First-principles data

Sn2GeS2Se4, Bi incorporated on the Sn sublattice in a sheet, 7.14% Bi
functional: PBEsol+D3(BJ)
remark: doubtful
work function Φ: 5.99 eV

Zr7C2N5 (C2/m)
functional: DFT-r2SCAN
N(E) within ~0.4 eV of EF: 0.268 states/eV per atom

RuNi4Al5 (P4/mmm), Cd incorporated on the Al sublattice (site 3 of 3), 1 in 20
functional: DFT-HSE06
energy of substitution: 1.82 eV

Cs4Mg2Pb2AsP3 (Fmm2)
functional: PET-MAD-S 1.6 (machine-learned potential)
ΔEf: -0.48 eV/atom

Zr2FePd (P4/mmm)
functional: v2-sregTM
N(E) within ~0.2 eV of EF: 0.820 states/eV per atom
avg. Fermi velocity vF: 4.249 10⁵ m/s
spin polarisation near the Fermi level: 7.74 %
largest atomic spin magnetic moment: 1.457 Bohr magnetons

InAlO3 (R3), Si incorporated on the Al sublattice (site 2 of 2), 1 in 8
functional: BEEF-vdW
energy of substitution: 2.17 eV

famatinite-type In0.75Ga0.25As (I-42m), neutral In antisite on the Ga site, 32-atom cell, from the pure elements
functional: DFT-r2SCAN
E_form: 0.15 eV

Sr3La3Si4 (C2), neutral missing Sr atom (12-fold site), 30-atom cell
functional: r2SCAN+SOC
N(E) within ~0.4 eV of EF: 0.677 states/eV per atom

Pt5NiCu6 (Immm)
functional: PET-OMat-S (machine-learned potential)
shear modulus (VRH average): 56.36 GPa
aggregate Young's modulus Y (VRH): 153.4 GPa
isotropic Poisson ratio (VRH): 0.361
longitudinal acoustic velocity (polycrystalline average): 4.218 km s⁻¹
transverse sound velocity vt of the polycrystalline aggregate: 1.966 km s⁻¹
Debye temperature (elastic): 277.3 K

Sc2Mn3ZnCd3 (Cm)
functional: DFT-HSE06
N(E) within ~0.4 eV of EF: 0.427 states/eV per atom
Sc2Mn3Zn4–Sc2Mn3Cd4 mixing energy (Fmmm endmembers as reference): 509.9 meV per atom

Ca2PtPd3Ga4 (P-4m2)
functional: DFT-PBEsol
cell length a: 4.090 Å
lattice parameter c: 10.92 Å

La2IrAu3Al4 (P-4m2)
functional: DFT-r2SCAN
N(E) within ~0.4 eV of EF: 0.533 states/eV per atom

VRh2Pt (Ama2), neutral missing Rh atom (next to 2 Pt, 6 Rh and 4 V), 32-atom cell, from the pure elements
functional: r2SCAN+SOC
remark: doubtful: it includes the strain energy of another functional's geometry
E_form: 2.14 eV

CsCNSe (Pnma), (100) surface, 12.1 Å film
functional: DFT-PBEsol
ionization potential: 5.38 eV

ordered SnCd0.75Hg0.25Se2 (R3m)
functional: BEEF-vdW
volume per atom: 34.4 A^3/atom

TiRuRhZn (F-43m), (110) surface plane, 10.6 Å film
functional: DFT-r2SCAN
average distance from each atom to its closest neighbor: 2.538 Å
distance between the top and bottom atomic planes of the slab: 8.824 Å
shortest interatomic distance: 2.476 Å

Zr2Zn3 (P4/mbm), (100) surface plane, 12.9 Å film
functional: DFT-HSE06
N(E) within ~0.2 eV of EF: 0.354 states/eV per atom

Na2PdS2 (Cmc21), Ca substituting for Na (7-fold site), 1 in 12
functional: DFT-r2SCAN
energy of substitution: -1.30 eV

ScNbRuRh (F-43m), neutral Sc antisite on the Ru site, 32-atom cell, from the pure elements
functional: DFT-PBEsol
E_form: 1.58 eV

Pt7Cu (Fm-3m), Fe incorporated on the Pt sublattice (next to 12 Pt), 1 in 28
functional: DFT-PBEsol
N(E) within ~0.4 eV of EF: 1.085 states/eV per atom
spin polarisation near the Fermi level: 0.99 %
largest atomic spin magnetic moment: 3.057 Bohr magnetons

LaY3In2 (Pmc21), (110) surface, 4.7 Å film
functional: HSE12
N(E) within ~0.2 eV of EF: 0.672 states/eV per atom

Mg3Zr2 (R-3m)
functional: r2SCAN+SOC
N(E) within ~0.4 eV of EF: 0.712 states/eV per atom

In7P6Sb (R3m)
functional: r2SCAN+D3(BJ)-ATM
theoretical E_LUMO − E_HOMO: 0.000 eV

La2Y3ScTe6 (P-1)
functional: r2SCAN+SOC
N(E) within ~0.4 eV of EF: 0.685 states/eV per atom